Relaxed structures from a DFT study of Sn on Se's site in MgZn3Se4 (P-43m)

They can include metastable forms and reference structures, such as a clean host or a free molecule. Learned potentials proposed many of the starting structures, and made any amorphous part.

A periodic cell (Mg12Se47SnZn36, charge +3, atomic moments summing to 0.5 μB), relaxed in r2SCAN:
96
Lattice="5.7376 11.4751 5.7376 5.7376 5.7376 -11.4751 -5.7376 11.4751 -5.7376" pbc="T T T"
Sn 0.646 17.826 -15.539
Zn 2.895 11.47 -14.311
Zn 0.076 14.262 -14.275
Se 1.461 15.721 -12.849
Mg 0 11.467 -11.464
Zn -2.846 14.363 -11.455
Zn 2.853 20.053 -11.472
Mg 5.755 22.945 -11.455
Mg 5.749 11.522 -11.443
Zn 2.944 14.306 -11.386
Mg 0.004 17.215 -11.37
Se 4.2 10.067 -10.05
Se 1.462 12.95 -10.001
Se -1.476 15.74 -9.951
Se 4.291 15.784 -9.977
Se 1.484 18.696 -9.972
Se 4.25 21.481 -10.042
Zn -0.019 8.625 -8.583
Zn 2.849 11.526 -8.571
Zn 0.044 14.353 -8.596
Zn 5.736 14.359 -8.62
Zn 2.876 17.235 -8.565
Zn 0.02 20.09 -8.568
Zn 5.714 20.113 -8.616
Zn 2.906 22.917 -8.583
Zn 2.796 5.81 -8.542
Zn 5.471 8.793 -8.498
Se 7.209 9.969 -7.268
Se 1.483 10.015 -7.201
Se -1.437 12.899 -7.208
Se 4.311 12.956 -7.198
Se 1.486 15.746 -7.184
Se 7.288 15.82 -7.217
Se 4.306 18.691 -7.203
Se 1.488 21.493 -7.186
Se 7.197 21.483 -7.215
Se 4.271 24.421 -7.201
Se 4.261 7.201 -7.126
Se 10.066 18.664 -7.124
Mg 10.38 16.143 -6.748
Zn -2.53 14.675 -6.087
Zn 8.285 14.019 -5.967
Zn 2.925 20.111 -5.755
Zn 8.558 20.073 -5.751
Mg -0.005 5.726 -5.723
Zn 2.829 8.67 -5.662
Mg 5.73 11.427 -5.742
Mg 0.05 11.477 -5.705
Zn 2.899 14.347 -5.733
Mg 0.032 17.228 -5.721
Mg 5.749 17.233 -5.711
Se 1.478 7.188 -4.266
Se -1.402 9.932 -4.3
Se 1.513 12.941 -4.263
Se 4.292 15.746 -4.274
Se 1.556 18.662 -4.294
Se 4.287 10.007 -4.232
Se 7.181 12.907 -4.226
Se -1.454 15.739 -4.244
Se 10.22 15.948 -4.156
Se 7.197 18.709 -4.247
Se 4.259 21.503 -4.235
Zn 0.188 20.084 -2.965
Zn 2.88 5.784 -2.851
Zn 0.056 14.305 -2.874
Zn 2.829 22.958 -2.876
Zn 0.067 8.578 -2.831
Zn 2.899 11.49 -2.839
Zn 5.721 14.382 -2.843
Zn 2.919 17.194 -2.849
Zn -2.67 11.19 -2.727
Se 1.431 4.294 -1.469
Se -1.451 7.224 -1.455
Se -1.508 12.935 -1.529
Se 4.283 12.967 -1.452
Se 7.223 15.745 -1.461
Se 1.461 15.759 -1.484
Se -1.404 18.737 -1.484
Se 4.272 18.684 -1.452
Se 4.285 7.22 -1.43
Se 1.498 10.019 -1.447
Se 1.436 21.553 -1.363
Zn 2.898 8.635 0.02
Mg -0.011 11.482 -0.028
Mg 5.758 11.496 -0.005
Zn 2.894 14.401 -0.018
Zn 2.856 20.044 0.006
Se 1.428 13.017 1.403
Se 1.494 7.243 1.485
Se 4.308 10.048 1.536
Se 7.22 12.955 1.466
Se 4.281 15.74 1.505
Se 1.486 18.664 1.486
Zn 2.857 5.75 2.834
Zn 2.863 11.678 2.751
Zn 5.748 14.306 2.856

A periodic cell (Mg6Se23SnZn18, charge +3, atomic moments summing to 0.5 μB), relaxed in r2SCAN with forces of up to 0.11 eV/Å left:
48
Lattice="-5.7376 -5.7376 5.7376 -5.7376 5.7376 5.7376 -5.7376 0 -11.4751" pbc="T T T"
Se -7.249 1.438 -7.251
Zn -8.335 -2.694 -6.293
Mg -5.795 0.009 -5.775
Zn -8.664 2.832 -5.808
Se -10.015 1.448 -4.36
Se -4.321 1.403 -4.295
Se -7.364 -1.522 -4.237
Sn -9.231 -3.621 -3.739
Zn -11.452 2.849 -3.036
Zn -2.887 -0.011 -2.904
Zn -5.694 2.818 -2.88
Zn -8.684 0.145 -2.82
Zn -11.7 -2.623 -2.648
Se -12.877 1.382 -1.673
Se -7.424 -4.221 -1.635
Se -4.293 -1.446 -1.487
Se -7.222 1.508 -1.481
Se -10.028 -1.359 -1.392
Se -10.117 4.171 -1.442
Mg -5.789 -0.006 -0.031
Zn -8.613 2.832 0.044
Zn -8.724 -2.83 0.104
Mg -11.543 0.1 0.051
Se -12.912 -1.569 1.38
Se -7.243 -1.471 1.437
Se -4.317 1.478 1.397
Se -7.233 4.294 1.424
Se -1.51 -1.468 1.453
Se -10.018 1.465 1.483
Zn -5.769 -2.884 2.779
Zn -2.931 0.047 2.76
Zn -11.383 2.897 2.836
Zn -5.756 2.86 2.797
Zn -8.602 -0.008 2.869
Zn -14.019 -0.616 3.198
Se -7.252 -4.215 4.199
Se -10.039 -1.456 4.221
Se -4.321 -1.449 4.176
Se -7.217 1.493 4.22
Mg -6.046 5.462 5.382
Zn -8.673 -2.878 5.691
Mg -11.494 -0.019 5.695
Mg -5.785 0.008 5.679
Zn -8.631 2.858 5.677
Se -7.226 -1.491 7.131
Se -10.057 1.487 7.115
Zn -8.68 -0.014 8.448
Se -9.979 -1.473 9.925

A periodic cell (Mg6Se23SnZn18, charge +4), relaxed in HSE06:
48
Lattice="-5.7376 -5.7376 5.7376 -5.7376 5.7376 5.7376 -5.7376 0 -11.4751" pbc="T T T"
Se -7.2 -1.473 -9.913
Sn -5.388 0.41 -9.294
Se -7.169 1.425 -7.272
Zn -8.28 -2.543 -6.053
Mg -5.718 0.022 -5.639
Zn -8.703 2.972 -5.641
Se -9.954 1.436 -4.293
Se -7.188 -1.469 -4.227
Zn -8.562 0.052 -2.858
Zn -2.866 0.203 -2.913
Zn -11.421 2.707 -2.883
Zn -11.825 -2.355 -2.532
Se -10.05 4.387 -1.592
Se -9.929 -1.441 -1.466
Se -4.195 -1.369 -1.482
Se -12.898 1.427 -1.451
Se -7.179 1.541 -1.484
Se -7.118 -4.196 -1.439
Se -15.736 -1.407 -1.417
Zn -8.567 -2.849 0.042
Mg -5.779 -0.008 -0.027
Mg -11.337 0.069 0.028
Zn -8.378 2.796 0.193
Se -10.006 -4.204 1.44
Se -12.817 -1.489 1.387
Se -4.262 1.449 1.381
Se -7.192 -1.444 1.487
Se -9.937 1.525 1.498
Se -7.132 4.367 1.562
Zn -5.554 2.865 2.785
Zn -5.789 -2.862 2.881
Zn -11.378 -2.835 2.908
Zn -8.552 0.034 2.882
Zn -3.063 0.012 2.868
Zn -11.376 2.908 2.863
Zn -13.795 -0.317 3.189
Se -4.337 -1.455 4.305
Se -9.957 -1.407 4.283
Se -7.125 1.583 4.262
Se -7.122 -4.286 4.363
Mg -6.721 4.732 4.791
Zn -8.843 2.665 5.58
Zn -8.617 -2.885 5.689
Mg -11.406 0.031 5.773
Mg -5.763 0.053 5.763
Se -7.29 -1.394 7.166
Se -10.023 1.516 7.27
Zn -8.65 0.056 8.612

A periodic cell (Mg6Se23SnZn18, charge +3, net moment 1 μB), relaxed in HSE06:
48
Lattice="-5.7376 -5.7376 5.7376 -5.7376 5.7376 5.7376 -5.7376 0 -11.4751" pbc="T T T"
Se -7.039 -1.283 -9.995
Zn -8.612 0.033 -8.539
Se -10.027 -1.427 -7.131
Se -7.269 1.469 -7.095
Se -10.047 4.312 -7.127
Zn -8.24 -2.542 -5.99
Mg -5.721 0.074 -5.651
Zn -8.656 2.897 -5.654
Mg -11.465 0.076 -5.643
Sn -11.099 -4.84 -4.874
Se -7.15 -1.446 -4.176
Se -9.97 1.481 -4.2
Zn -2.983 0.072 -2.974
Zn -11.36 2.905 -2.851
Zn -11.701 -2.844 -2.818
Zn -14.368 0.03 -2.776
Zn -8.609 0.015 -2.8
Se -10.028 -1.547 -1.537
Se -12.866 1.494 -1.48
Se -7.139 -4.21 -1.402
Se -4.175 -1.437 -1.414
Se -7.193 1.498 -1.421
Se -9.986 4.322 -1.368
Zn -8.593 -2.796 0.011
Mg -11.382 0.003 -0.02
Mg -5.77 -0.019 0.017
Zn -8.559 2.873 0.087
Se -12.89 -1.441 1.445
Se -4.19 1.387 1.402
Se -10 -4.156 1.493
Se -7.197 -1.454 1.543
Se -9.954 1.461 1.489
Se -7.126 4.306 1.603
Zn -5.479 2.772 2.803
Zn -11.474 -2.823 2.94
Zn -5.742 -2.827 2.935
Zn -8.578 0.044 2.922
Zn -11.384 2.837 2.871
Zn -13.961 -0.285 3.219
Se -9.993 -1.413 4.316
Se -7.137 1.59 4.321
Se -7.086 -4.285 4.465
Mg -6.881 4.519 4.524
Zn -8.629 -2.793 5.777
Mg -11.423 0.046 5.816
Zn -8.687 2.775 5.851
Se -7.266 -1.375 7.229
Se -10.012 1.505 7.332

A periodic cell (Mg6Se23SnZn18, charge +2), relaxed in HSE06:
48
Lattice="-5.7376 -5.7376 5.7376 -5.7376 5.7376 5.7376 -5.7376 0 -11.4751" pbc="T T T"
Se -6.922 -1.216 -9.86
Zn -8.613 0.067 -8.524
Se -7.239 1.475 -7.093
Zn -8.259 -2.5 -6.008
Mg -5.696 0.034 -5.66
Mg -11.458 0.07 -5.647
Zn -8.6 2.895 -5.627
Se -7.167 -1.435 -4.183
Se -9.976 1.487 -4.198
Sn -10.753 -4.964 -4.074
Zn -11.752 -2.791 -2.949
Zn -2.846 0.198 -2.925
Zn -8.618 0.021 -2.789
Zn -11.339 2.865 -2.751
Se -10.066 -1.534 -1.568
Se -7.251 -4.297 -1.536
Se -4.18 -1.4 -1.465
Se -12.91 1.475 -1.439
Se -7.173 1.473 -1.41
Se -15.737 -1.388 -1.335
Se -9.934 4.261 -1.314
Zn -8.605 -2.842 -0.079
Mg -11.387 -0.019 -0.004
Mg -5.736 -0.02 0.034
Zn -8.514 2.856 0.127
Se -4.204 1.432 1.438
Se -9.982 -4.187 1.461
Se -12.798 -1.528 1.454
Se -7.223 -1.467 1.475
Se -9.964 1.458 1.504
Se -7.124 4.315 1.604
Zn -14.286 -0.2 2.777
Zn -5.495 2.874 2.823
Zn -5.793 -2.842 2.892
Zn -8.582 0.007 2.894
Zn -11.437 2.815 2.888
Zn -11.424 -2.873 2.951
Se -9.983 -1.425 4.315
Se -4.314 -1.427 4.3
Se -7.109 1.572 4.29
Se -7.11 -4.276 4.395
Mg -6.763 4.693 4.762
Zn -8.821 2.653 5.628
Zn -8.598 -2.835 5.745
Mg -11.524 0.024 5.721
Se -7.339 -1.31 7.191
Se -10.077 1.496 7.257
Zn -8.68 0.077 8.673

A periodic cell (Mg6Se23SnZn18, charge +1, net moment 1 μB), relaxed in HSE06 with forces of up to 0.10 eV/Å left:
48
Lattice="-5.7376 -5.7376 5.7376 -5.7376 5.7376 5.7376 -5.7376 0 -11.4751" pbc="T T T"
Se -7.266 -1.477 -9.901
Se -10.052 -1.543 -7.105
Se -7.439 1.401 -7.063
Mg -5.618 0.096 -5.851
Zn -8.322 -2.756 -5.801
Mg -11.512 -0.021 -5.691
Zn -8.74 2.92 -5.647
Se -6.979 -1.378 -4.315
Se -10.032 1.422 -4.23
Sn -9.802 -3.827 -3.828
Zn -12.182 -3.137 -3.114
Zn -8.508 -0.033 -2.941
Zn -2.864 -0.003 -2.901
Zn -5.707 2.825 -2.923
Zn -11.431 2.873 -2.858
Se -9.904 -1.782 -1.806
Se -4.232 -1.461 -1.479
Se -12.844 1.424 -1.467
Se -7.178 1.448 -1.51
Se -9.921 4.292 -1.517
Se -15.849 -1.34 -1.321
Mg -11.343 -0.189 -0.199
Zn -8.494 -2.884 -0.046
Mg -5.712 0.009 -0.023
Zn -8.565 2.842 -0.021
Mg -0.264 0.04 0.061
Se -9.992 1.374 1.334
Se -9.934 -4.239 1.411
Se -12.851 -1.499 1.369
Se -7.19 -1.434 1.441
Se -4.32 1.49 1.509
Se -7.194 4.257 1.47
Zn -8.597 0.016 2.844
Zn -11.339 2.84 2.795
Zn -5.781 -2.846 2.874
Zn -3.023 -0.051 2.926
Zn -5.766 2.904 2.94
Zn -14.021 -0.103 2.968
Se -10.05 -1.445 4.201
Se -7.279 -4.211 4.273
Se -12.744 1.479 4.298
Se -7.212 1.455 4.303
Zn -8.744 -2.838 5.703
Mg -11.403 -0.043 5.801
Zn -8.609 2.868 5.751
Se -7.452 -1.34 7.174
Se -10.038 1.518 7.239
Zn -8.719 0.098 8.708

A periodic cell (Mg6Se23SnZn18, net moment 2 μB), relaxed in HSE06:
48
Lattice="-5.7376 -5.7376 5.7376 -5.7376 5.7376 5.7376 -5.7376 0 -11.4751" pbc="T T T"
Se -10.007 -1.489 -7.177
Se -7.316 1.448 -7.132
Zn -8.404 -2.858 -5.837
Mg -5.708 0.04 -5.781
Mg -11.484 -0.025 -5.717
Zn -8.663 2.878 -5.701
Se -7.136 -1.419 -4.28
Se -10.011 1.444 -4.27
Sn -9.974 -4.185 -4.216
Zn -5.707 -2.842 -2.879
Zn -8.606 -0.025 -2.866
Zn -2.866 -0.01 -2.894
Zn -5.697 2.815 -2.874
Zn -11.422 2.883 -2.908
Zn -11.688 -2.884 -2.838
Se -10.03 -1.474 -1.487
Se -4.249 -1.457 -1.461
Se -12.843 1.445 -1.545
Se -7.199 1.457 -1.475
Se -9.974 4.28 -1.481
Se -7.154 -4.236 -1.447
Zn -8.613 -2.833 -0.02
Mg -11.437 0.007 -0.007
Mg -5.737 -0.002 -0.009
Zn -8.592 2.858 -0.002
Se -9.972 -4.276 1.436
Se -12.858 -1.533 1.426
Se -1.51 -1.486 1.501
Se -7.208 -1.446 1.461
Se -9.997 1.477 1.47
Se -4.285 1.464 1.457
Se -7.192 4.261 1.465
Zn -5.75 -2.838 2.872
Zn -14.123 -0.122 2.926
Zn -8.604 0.006 2.872
Zn -2.915 0 2.884
Zn -5.736 2.853 2.872
Se -7.254 -4.229 4.242
Se -10.026 -1.458 4.257
Se -7.198 1.459 4.284
Se -4.292 4.281 4.276
Mg -5.917 5.647 5.636
Zn -8.639 -2.843 5.743
Mg -11.465 -0.003 5.75
Zn -8.616 2.85 5.742
Se -7.297 -1.408 7.208
Se -10.045 1.491 7.212
Zn -8.654 0.048 8.621

A periodic cell (Mg6Se23SnZn18, charge -1, net moment 1 μB), relaxed in HSE06:
48
Lattice="-5.7376 -5.7376 5.7376 -5.7376 5.7376 5.7376 -5.7376 0 -11.4751" pbc="T T T"
Se -7.26 1.477 -7.156
Se -10 4.26 -7.207
Zn -8.61 -2.846 -5.862
Mg -5.709 0.017 -5.779
Mg -11.462 -0.019 -5.728
Zn -8.615 2.86 -5.693
Se -7.164 -1.424 -4.299
Se -9.998 1.443 -4.266
Se -12.942 4.256 -4.268
Sn -9.93 -4.195 -4.196
Zn -11.6 -2.846 -2.882
Zn -5.768 -2.849 -2.865
Zn -8.596 -0.041 -2.862
Zn -2.855 -0.011 -2.89
Zn -5.689 2.801 -2.875
Zn -11.423 2.862 -2.881
Se -4.253 -1.466 -1.469
Se -7.184 1.438 -1.458
Se -12.886 1.479 -1.525
Se -7.181 -4.278 -1.448
Se -10.043 -1.423 -1.438
Se -9.984 4.178 -1.387
Zn -8.604 -2.847 -0.047
Mg -11.51 0.021 0.029
Mg -5.721 -0.013 -0.001
Zn -8.594 2.796 0.046
Se -9.961 -4.287 1.434
Se -4.264 1.487 1.424
Se -12.867 -1.554 1.482
Se -7.221 -1.443 1.455
Se -10.025 1.453 1.513
Se -7.182 4.247 1.474
Zn -2.844 0.056 2.829
Zn -5.744 -2.82 2.861
Zn -14.347 -0.141 2.867
Zn -8.612 -0.003 2.886
Zn -5.714 2.851 2.873
Se -7.222 -4.241 4.241
Se -4.273 -1.377 4.181
Se -10.021 -1.467 4.267
Se -7.194 1.463 4.281
Zn -8.598 -2.828 5.731
Mg -11.479 0.002 5.743
Zn -8.607 2.859 5.747
Mg -5.813 5.686 5.66
Se -7.289 -1.377 7.198
Se -10.047 1.491 7.207
Zn -8.64 0.061 8.625

A periodic cell (Mg6Se23SnZn18, charge -2), relaxed in HSE06 with forces of up to 0.11 eV/Å left:
48
Lattice="-5.7376 -5.7376 5.7376 -5.7376 5.7376 5.7376 -5.7376 0 -11.4751" pbc="T T T"
Se -7.242 1.504 -7.189
Mg -5.708 0.037 -5.83
Zn -8.614 -2.832 -5.707
Mg -11.457 -0.034 -5.723
Zn -8.611 2.856 -5.709
Sn -10.075 -4.319 -4.339
Se -7.111 -1.365 -4.273
Se -9.999 1.442 -4.265
Zn -11.436 -2.831 -2.877
Zn -5.773 -2.835 -2.85
Zn -8.586 -0.017 -2.854
Zn -2.878 -0.005 -2.925
Zn -5.696 2.822 -2.899
Zn -11.444 2.855 -2.88
Zn -14.367 0.045 -2.823
Se -4.242 -1.468 -1.467
Se -12.906 1.5 -1.496
Se -7.172 1.463 -1.451
Se -7.144 -4.257 -1.403
Se -10.01 -1.352 -1.376
Se -9.982 4.19 -1.411
Zn -8.586 -2.822 -0.038
Mg -5.722 -0.021 -0.017
Zn -8.626 2.803 0.03
Mg -11.545 0.045 0.052
Se -9.974 -4.273 1.402
Se -4.253 1.46 1.392
Se -12.896 -1.532 1.495
Se -7.196 -1.433 1.478
Se -10.037 1.461 1.526
Se -7.196 4.223 1.464
Zn -2.824 0.046 2.825
Zn -5.71 2.805 2.841
Zn -5.729 -2.827 2.903
Zn -14.37 0.001 2.857
Zn -8.617 -0.005 2.887
Se -7.259 -4.262 4.201
Se -4.25 -1.376 4.199
Se -4.277 4.199 4.22
Se -10.017 -1.475 4.275
Se -7.198 1.443 4.279
Mg -5.831 5.641 5.63
Zn -8.559 -2.838 5.737
Mg -11.474 -0.019 5.761
Zn -8.634 2.817 5.758
Se -7.268 -1.382 7.217
Se -10.06 1.462 7.23
Se -7.245 4.207 7.189

A periodic cell (Mg6Se23SnZn18), relaxed in HSE06 with forces of up to 0.13 eV/Å left:
48
Lattice="-5.7376 -5.7376 5.7376 -5.7376 5.7376 5.7376 -5.7376 0 -11.4751" pbc="T T T"
Se -7.022 -1.306 -10.093
Se -7.202 1.423 -7.14
Zn -8.933 -3.19 -6.385
Mg -11.451 -0.031 -5.735
Zn -8.573 2.841 -5.694
Mg -5.957 -0.228 -5.646
Se -4.394 1.309 -4.284
Se -9.975 1.415 -4.276
Se -7.565 -1.811 -4.18
Sn -9.623 -3.944 -4.013
Zn -11.359 2.937 -2.959
Zn -2.901 -0.046 -2.884
Zn -11.543 -2.794 -2.778
Zn -8.69 -0.08 -2.769
Zn -5.733 2.768 -2.842
Zn -5.824 -2.896 -2.725
Se -12.802 1.441 -1.648
Se -15.668 -1.474 -1.476
Se -4.288 -1.457 -1.422
Se -7.25 1.419 -1.437
Se -10.029 4.257 -1.373
Se -10.125 -1.394 -1.283
Se -7.154 -4.3 -1.229
Mg -5.774 -0.009 0.033
Zn -8.74 -2.921 0.053
Mg -11.584 0.083 0.142
Zn -8.635 2.823 0.051
Se -7.323 -1.438 1.441
Se -4.276 1.491 1.428
Se -12.911 -1.547 1.545
Se -7.197 4.227 1.503
Se -10.067 1.513 1.571
Zn -5.814 -2.814 2.75
Zn -2.788 0.081 2.769
Zn -8.646 0.026 2.914
Zn -5.715 2.853 2.9
Zn -14.204 -0.07 3.032
Se -4.325 -1.347 4.053
Se -7.231 -4.234 4.186
Se -10.045 -1.485 4.268
Se -7.186 1.467 4.306
Mg -5.6 -5.57 5.536
Zn -8.616 -2.861 5.698
Zn -8.523 2.945 5.751
Mg -11.395 -0.047 5.859
Se -7.229 -1.473 7.161
Se -9.953 1.536 7.214
Zn -8.572 -0.011 8.535

A periodic cell (Mg6Se23SnZn18, charge +2, net moment 2 μB), relaxed in HSE06 with forces of up to 0.11 eV/Å left:
48
Lattice="-5.7376 -5.7376 5.7376 -5.7376 5.7376 5.7376 -5.7376 0 -11.4751" pbc="T T T"
Se -6.832 -1.124 -9.912
Zn -8.564 0.071 -8.571
Se -7.27 1.479 -7.056
Zn -8.352 -2.613 -6.019
Mg -11.445 0.026 -5.659
Mg -5.769 -0.002 -5.653
Zn -8.639 2.918 -5.622
Sn -10.626 -4.876 -4.414
Se -12.942 -1.457 -4.26
Se -7.243 -1.505 -4.201
Se -9.997 1.479 -4.212
Zn -2.916 0.198 -2.962
Zn -14.335 -0.004 -2.86
Zn -8.618 0.032 -2.806
Zn -11.358 2.901 -2.804
Zn -11.631 -2.829 -2.714
Se -10.027 -1.471 -1.466
Se -4.197 -1.405 -1.478
Se -12.891 1.464 -1.495
Se -7.208 -4.246 -1.432
Se -15.729 -1.423 -1.416
Se -7.181 1.479 -1.421
Se -9.982 4.238 -1.277
Zn -8.606 -2.823 0.01
Mg -11.446 0.014 0.043
Mg -5.747 -0.023 0.013
Zn -8.529 2.837 0.127
Se -10.077 -4.177 1.441
Se -4.204 1.407 1.408
Se -7.2 -1.452 1.5
Se -12.935 -1.419 1.514
Se -9.973 1.448 1.526
Se -7.149 4.305 1.605
Zn -5.516 2.829 2.799
Zn -5.751 -2.861 2.876
Zn -11.48 -2.814 2.935
Zn -8.578 0.005 2.92
Zn -11.444 2.83 2.882
Zn -14.304 -0.111 3.048
Se -4.29 -1.412 4.249
Se -7.169 -4.268 4.3
Se -9.989 -1.427 4.326
Se -7.097 1.545 4.298
Mg -6.713 4.756 4.733
Zn -8.802 2.663 5.599
Zn -8.589 -2.855 5.737
Mg -11.49 0.011 5.774
Se -10.005 1.477 7.256

A periodic cell (Mg6Se23SnZn18, charge +4), relaxed in DD-RSH-CAM:
48
Lattice="-5.7376 -5.7376 5.7376 -5.7376 5.7376 5.7376 -5.7376 0 -11.4751" pbc="T T T"
Se -7.194 -1.476 -9.918
Sn -5.39 0.402 -9.309
Se -7.158 1.406 -7.286
Zn -8.3 -2.57 -6.028
Zn -8.694 2.954 -5.655
Mg -5.72 0.017 -5.644
Se -9.958 1.424 -4.303
Se -7.177 -1.464 -4.23
Zn -8.555 0.055 -2.858
Zn -2.869 0.219 -2.919
Zn -11.423 2.691 -2.878
Zn -11.818 -2.351 -2.536
Se -10.059 4.396 -1.598
Se -9.929 -1.427 -1.458
Se -4.186 -1.354 -1.471
Se -7.171 1.543 -1.479
Se -7.102 -4.197 -1.425
Se -15.746 -1.405 -1.406
Se -12.897 1.408 -1.435
Zn -8.563 -2.842 0.039
Mg -5.782 -0.01 -0.033
Mg -11.331 0.069 0.034
Zn -8.392 2.816 0.181
Se -10.017 -4.206 1.422
Se -12.815 -1.483 1.37
Se -4.264 1.433 1.366
Se -7.185 -1.433 1.486
Se -9.943 1.527 1.491
Se -7.13 4.378 1.561
Zn -5.544 2.864 2.771
Zn -5.795 -2.863 2.889
Zn -11.379 -2.83 2.901
Zn -8.545 0.05 2.886
Zn -3.075 -0.002 2.87
Zn -11.369 2.917 2.871
Zn -13.79 -0.309 3.182
Se -4.351 -1.459 4.327
Se -9.963 -1.393 4.285
Se -7.112 1.597 4.273
Se -7.11 -4.299 4.38
Mg -6.722 4.726 4.793
Zn -8.85 2.662 5.593
Zn -8.617 -2.883 5.684
Mg -11.408 0.028 5.78
Mg -5.77 0.056 5.762
Se -7.287 -1.389 7.156
Se -10.037 1.506 7.273
Zn -8.654 0.052 8.616

A periodic cell (Mg6Se23SnZn18, charge +3, net moment 1 μB), relaxed in DD-RSH-CAM:
48
Lattice="-5.7376 -5.7376 5.7376 -5.7376 5.7376 5.7376 -5.7376 0 -11.4751" pbc="T T T"
Se -7.024 -1.282 -10.012
Zn -8.612 0.021 -8.54
Se -10.038 -1.43 -7.115
Se -7.263 1.458 -7.095
Se -10.06 4.31 -7.124
Zn -8.257 -2.562 -5.961
Mg -5.726 0.073 -5.651
Zn -8.656 2.896 -5.656
Mg -11.467 0.08 -5.645
Sn -11.089 -4.859 -4.892
Se -7.136 -1.439 -4.172
Se -9.977 1.473 -4.207
Zn -2.989 0.089 -2.978
Zn -11.694 -2.843 -2.819
Zn -14.366 0.024 -2.77
Zn -8.604 0.019 -2.798
Zn -11.36 2.902 -2.847
Se -10.034 -1.536 -1.533
Se -12.864 1.487 -1.468
Se -7.128 -4.21 -1.388
Se -4.163 -1.43 -1.405
Se -7.185 1.498 -1.414
Se -9.994 4.336 -1.365
Zn -8.591 -2.787 0.009
Mg -11.382 0.004 -0.022
Mg -5.769 -0.025 0.008
Zn -8.559 2.88 0.091
Se -12.893 -1.424 1.432
Se -4.187 1.364 1.383
Se -10.016 -4.151 1.477
Se -7.19 -1.442 1.539
Se -9.962 1.454 1.479
Se -7.121 4.315 1.612
Zn -5.47 2.758 2.787
Zn -11.479 -2.813 2.934
Zn -5.746 -2.827 2.938
Zn -8.574 0.056 2.927
Zn -11.374 2.841 2.88
Zn -13.978 -0.258 3.201
Se -10 -1.402 4.321
Se -7.128 1.6 4.331
Se -7.076 -4.305 4.47
Mg -6.883 4.509 4.518
Zn -8.627 -2.797 5.771
Mg -11.428 0.04 5.821
Zn -8.693 2.769 5.87
Se -7.258 -1.37 7.217
Se -10.028 1.488 7.336

A periodic cell (Mg6Se23SnZn18, charge +2), relaxed in DD-RSH-CAM:
48
Lattice="-5.7376 -5.7376 5.7376 -5.7376 5.7376 5.7376 -5.7376 0 -11.4751" pbc="T T T"
Se -6.935 -1.235 -9.88
Zn -8.618 0.056 -8.524
Se -7.229 1.461 -7.095
Zn -8.275 -2.515 -5.981
Mg -5.694 0.035 -5.659
Mg -11.461 0.077 -5.651
Zn -8.597 2.893 -5.631
Se -7.153 -1.426 -4.179
Se -9.981 1.481 -4.206
Sn -10.776 -4.979 -4.122
Zn -11.757 -2.781 -2.954
Zn -2.852 0.21 -2.93
Zn -8.615 0.025 -2.788
Zn -11.341 2.86 -2.75
Se -10.073 -1.526 -1.57
Se -7.242 -4.303 -1.529
Se -4.169 -1.392 -1.453
Se -12.908 1.466 -1.423
Se -7.165 1.47 -1.399
Se -15.748 -1.384 -1.325
Se -9.941 4.274 -1.313
Zn -8.604 -2.837 -0.084
Mg -11.382 -0.02 -0.006
Mg -5.735 -0.026 0.028
Zn -8.514 2.863 0.131
Se -12.786 -1.523 1.442
Se -4.202 1.415 1.422
Se -9.992 -4.184 1.45
Se -7.218 -1.46 1.47
Se -9.97 1.453 1.496
Se -7.117 4.322 1.61
Zn -14.279 -0.196 2.772
Zn -5.481 2.866 2.812
Zn -5.797 -2.841 2.898
Zn -8.574 0.019 2.899
Zn -11.427 2.821 2.896
Zn -11.423 -2.869 2.954
Se -9.985 -1.414 4.322
Se -4.325 -1.428 4.317
Se -7.099 1.585 4.298
Se -7.096 -4.291 4.409
Mg -6.765 4.685 4.754
Zn -8.592 -2.836 5.743
Mg -11.529 0.018 5.722
Zn -8.818 2.653 5.652
Se -7.34 -1.289 7.179
Se -10.097 1.483 7.256
Zn -8.685 0.081 8.68

A periodic cell (Mg6Se23SnZn18, charge +1, net moment 1 μB), relaxed in DD-RSH-CAM:
48
Lattice="-5.7376 -5.7376 5.7376 -5.7376 5.7376 5.7376 -5.7376 0 -11.4751" pbc="T T T"
Se -7.262 -1.47 -9.901
Se -10.06 -1.552 -7.091
Se -7.441 1.389 -7.056
Mg -5.609 0.105 -5.857
Zn -8.304 -2.751 -5.804
Mg -11.513 -0.026 -5.691
Zn -8.745 2.916 -5.644
Se -6.957 -1.365 -4.324
Se -10.044 1.412 -4.231
Sn -9.823 -3.836 -3.84
Zn -12.207 -3.136 -3.114
Zn -8.509 -0.037 -2.948
Zn -2.859 -0.002 -2.897
Zn -5.71 2.815 -2.928
Zn -11.431 2.874 -2.856
Se -9.924 -1.795 -1.824
Se -4.234 -1.46 -1.474
Se -12.839 1.412 -1.464
Se -7.176 1.438 -1.502
Se -9.919 4.303 -1.522
Se -15.856 -1.325 -1.302
Mg -11.339 -0.194 -0.205
Zn -8.493 -2.883 -0.053
Mg -5.705 0.01 -0.022
Zn -8.567 2.845 -0.023
Mg -0.264 0.054 0.077
Se -9.993 1.362 1.324
Se -9.928 -4.244 1.405
Se -12.846 -1.498 1.358
Se -7.187 -1.423 1.431
Se -4.32 1.488 1.509
Se -7.189 4.259 1.465
Zn -8.597 0.018 2.847
Zn -11.337 2.836 2.791
Zn -5.789 -2.843 2.874
Zn -3.033 -0.059 2.932
Zn -5.758 2.911 2.945
Zn -14.002 -0.101 2.969
Se -10.066 -1.441 4.201
Se -7.276 -4.213 4.282
Se -12.725 1.474 4.315
Se -7.202 1.452 4.304
Zn -8.748 -2.834 5.698
Mg -11.396 -0.043 5.811
Zn -8.605 2.868 5.753
Se -7.456 -1.328 7.168
Se -10.047 1.523 7.236
Zn -8.728 0.104 8.709
